First-principles data

## Au3Mn5Li [Amm2, orthorhombic]
DFT-r2SCAN results
enthalpy of formation: -0.34 eV per atom

## MoUC [R-3m, rhombohedral]
DFT-r2SCAN results
max. atomic moment: 0.55 Bohr magnetons
magnetization: 0.00 T
Fermi-level spin polarization magnitude: 0.0 %
energy gain of the FM state over the most stable alternative spin configuration: -16.7 meV per magnetic atom

## CoGeWO6 [P42nm, tetragonal]
r2SCAN+U results
enthalpy of formation: -1.90 eV per atom

## LaPbO2F [Pnma, orthorhombic]
r2SCAN+rVV10 results
calculated density: 6.77 g/cm3
cohesive energy: 5.73 eV per atom

## LaKCs2F6 [Fm-3m, cubic]
DFT-PBE results
calculated density: 3.85 g/cm3
energy relative to competing phases: -4 meV atom⁻¹
cohesive energy: 4.64 eV per atom

## AlMnNaAs2 [Pmm2, orthorhombic]
DFT-r2SCAN results
cell volume per atom: 24.0 Å³ per atom

## CuCr2O4 [I41/amd]
DFT-HSE06 results
HSE06 band gap: 2.12 eV

## HgF4 [Cmce, orthorhombic]
DFT-r2SCAN results
calculated density: 6.01 g/cm3
cohesive energy: 1.86 eV per atom

## Th2N2Se [P-3m1, trigonal]
DFT-PBE results
cell volume per atom: 20.4 Å³ per atom

## Zr2NBr2 [P-3m1, trigonal]
rev-vdW-DF2 results
enthalpy of formation: -1.59 eV per atom

## AuKS2 [P4/mbm, tetragonal]
DFT-r2SCAN results
r2SCAN electronic dielectric constant: 5.90

## Sr2MnO3Cl [P4/nmm]
DFT-r2SCAN results
calculated density: 4.74 g/cm3
energy relative to competing phases: 4 meV atom⁻¹
cohesive energy: 5.12 eV per atom
density of states at the Fermi level: 0.14 per eV per atom